Computed values

[r2SCAN+rVV10] BaCa2P2 in P-3m1: elastic shear modulus = 25 GPa, Young's modulus = 63 GPa
[r2SCAN+rVV10] Ga2AlAsSe2S in Cm: ΔE_f = -0.72 eV/atom
[rev-vdW-DF2] InAsS3 in Cmc21: crystal density = 4.33 g/cm^3, formation energy ΔE_cp relative to the most competing phases = 10 meV/atom
[r2SCAN+rVV10] (100) ZnBe3Te4 surface in P-43m: E_surf = 0.76 J/m²